DFT results

PBEsol on r2SCAN+rVV10 geometries gives an antipolar Pbca HfO2 (100) slab in vacuum (6 cation layers) (clean (2×1) slab, indexed to a 10.0 Å × 5.2 Å × 5.0 Å cell) (remark: not checked against measurements) a surface formation energy (mean of both faces) of 1.8 J m-2, an energy difference E − Em (m: bulk monoclinic P21/c phase) of 539.7 meV per cation, a total energy of the corresponding bulk phase relative to the bulk m-phase (P21/c) of 42.3 meV per cation and an absolute value of the vacuum-level discontinuity across the film of 0.00 eV.
rev-vdW-DF2 gives the (103) tantalum trialuminide surface (space group I4/mmm, no. 139) (outer planes as cut: Al/Al/Al/Ta at depths of 0.0/0.6/1.1/1.7 Å, axes: 3.8 × 3.8 × 8.6 Å) (remark: not checked against measurements) a surface formation energy (at mid-range chemical potentials) of 1.8 J m-2, a surface formation energy (Al-poor limit) of 1.9 J m-2 and a surface formation energy (Al-rich limit) of 1.6 J m-2.
r2SCAN on r2SCAN+rVV10 geometries gives a free-standing brookite TiO2(001) slab with 10 cation layers (indices in the a, b, c = 9.2, 5.4, 5.1 Å setting, adsorbate-free) (remark: not checked against measurements) a surface formation energy (mean of both faces) of 1.1 J m-2 and an absolute value of the vacuum-level discontinuity across the film of 0.00 eV.
RPBE on rescaled PBEsol geometries predicts that the (301) copper surface (space group Fm-3m, no. 225) (unreconstructed (100) vicinal) (remark: not checked against measurements) has a surface formation energy of 1.3 J m-2. Experiment gives Cu (Fm-3m) a mean surface energy of 1.67 J/m² (near melting point).
rev-vdW-DF2 predicts that the (010) dinickel silicide surface (space group Pnma, no. 62) (axes: 5.0 × 3.7 × 7.0 Å) (remark: not checked against measurements) has a surface formation energy of 2.2 J m-2.
r2SCAN on r2SCAN+rVV10 geometries predicts that a free-standing (100) film of 6 cation layers cut from antipolar orthorhombic (Pbca) Hf0.5Zr0.5O2 (indexed on a 10.0 × 5.2 × 5.1 Å cell, Hf and Zr in alternate planes, with 4 H2O taken up on each face per 27 Å² cell) (remark: the same calculation in r2SCAN+rVV10 missed its lab check) has a surface formation energy (mean of both faces, relative to the crystal and free H2O at 0 K) of -0.9 J m-2 and an adsorption energy per H2O relative to the bare film (negative if favorable) of -1.195 eV.
r2SCAN on r2SCAN+rVV10 geometries predicts that an isolated slab with 4 metal-atom layers built from bulk ferroelectric Pca21 ZrO2 in the (101) orientation (c as the polar axis, 1×2 slab, 1 O²⁻ removed from the negative side and placed on the positive side in each 74 Å² cell) (remark: not checked against measurements; it may have no barrier to the lower form; only metastable) has a surface formation energy (mean of both faces) of 1.7 J m-2, an energy difference E − Em (m: bulk monoclinic P21/c phase) of 1023.6 meV per cation, a reaction energy per pair of charges placed on the surfaces, relative to the clean slab (negative if favourable) of -0.544 eV and a vacuum level (VL) offset of the +P face with respect to the −P face of -0.03 eV.
LDA on r2SCAN+rVV10 geometries gives free-standing wz-GaN(10-10) (bulk space group P6_3mc, thickness of 8 cation layers) (pristine surface) (remark: not checked against measurements) a surface formation energy (mean of both faces) of 1.9 J m-2, a ΔE vs. bulk WZ (P63mc) of 246.6 meV per cation and an absolute value of the vacuum-level discontinuity across the film of 0.00 eV.